Calculated properties

Formula  Symmetry  Case  Theory  Remark  Result
Hf8C4N3  C2/m, monoclinic  -  r²SCAN  -  bulk modulus 239 GPa
YAgTe2  C2/m, monoclinic  -  r²SCAN+rVV10  -  net moment 0.0 μB/atom
aluminum arsenite  R-3, rhombohedral  -  HSE06+D3  -  theoretical least direct gap 5.69 eV; theoretical band gap with spin-orbit coupling 5.09 eV; density 4.15 g/cm³; energy above competing phases 10 meV/atom
LiZn2AlSe4(110) surface  I-42m, tetragonal  -  HSE06, as a correction to r²SCAN+rVV10  from the mean of two faces 0.6 eV apart; about 0.6 eV less on a face of like energy  ionisation energy by HSE06 6.60 eV; electron affinity by HSE06 3.44 eV
Ti4NiSi4  Pnma  -  r²SCAN  -  density 4.79 g/cm³; energy above competing phases 27 meV/atom; cohesive energy 5.47 eV/atom; states at Fermi level 0.56 per eV per atom
Cd3Ga2Te6  C2  -  r²SCAN  -  electronic permittivity by r2SCAN 8.31
Fe2GeO4  Fd-3m  start: r²SCAN+U  G0W0@r²SCAN+U with spin-orbit coupling  -  band gap by G0W0 from r2SCAN+U with spin-orbit coupling 1.97 eV; splitting of the conduction edge between the spins by G0W0 from r2SCAN+U with spin-orbit coupling 0.00 eV
GeSiSe3  C2/m, monoclinic  -  HSE06+D3  -  net moment 0.0 μB/atom
TmPt8  I4/mmm, tetragonal  -  r²SCAN  -  density 20.05 g/cm³; energy above competing phases 14 meV/atom; states at Fermi level 1.07 per eV per atom
Fe6ZnInN2  Fm-3m  -  r²SCAN+rVV10  -  bulk modulus 185 GPa
Nb3Se2  I4/mmm  -  r²SCAN+rVV10  -  bulk modulus 77 GPa
double perovskite La2FeCrO6  P21/c, monoclinic  -  r²SCAN+U  -  volume 12 Å³/atom
Ca5Pb2SbBr16  P1  -  HSEsol  -  theoretical band gap 1.6 eV
NiZrTe2  Cmce, orthorhombic  -  r²SCAN+rVV10  -  energy of formation -0.8 eV/atom
SbAs3Se6  P21, monoclinic  -  r²SCAN+rVV10  -  energy of formation -0.2 eV/atom
Mn16TiSi15O48  P1, triclinic  -  PBE0  -  volume 12 Å³/atom